DFT results

Task: estimate the DFT-r2SCAN result for a (321) slab of monoclinic InGa₂Al₂Sb₅ (space group C2, no. 5).
Answer: specific surface energy 0.57 J/m^2

Q: What does DFT-r2SCAN give for a (0001) slab of hexagonal Mg₂Hg (space group P6₂22, no. 180)?
A: The specific surface energy is 0.49 J/m^2.

Q: What does DFT-r2SCAN give for a (010) slab of monoclinic LaRhPdSn₂ (space group P2₁/m, no. 11)?
A: The specific surface energy is 1.05 J/m^2.

Task: estimate the r2SCAN+rVV10 result for the (103) surface of Ag3Au2 (space group I4/mmm).
Answer: specific surface energy 1.31 J/m^2

Q: What does DFT-r2SCAN give for a (011̄5) slab of rhombohedral Li₄H (space group R3̄m, no. 166)?
A: The specific surface energy is 0.44 J/m^2.

Task: estimate the DFT-r2SCAN result for a (133) slab of orthorhombic VW₄Mo₄ (space group Fmmm, no. 69).
Answer: specific surface energy 3.29 J/m^2

Q: What does DFT-r2SCAN give for a (113) slab of tetragonal Pd₄Zn₂As (space group P4/mmm, no. 123)?
A: The specific surface energy is 1.06 J/m^2.

Q: What does r2SCAN+rVV10 give for a (112̄0) slab of rhombohedral Al₅BiSb₄ (space group R3m, no. 160)?
A: The specific surface energy is 0.72 J/m^2.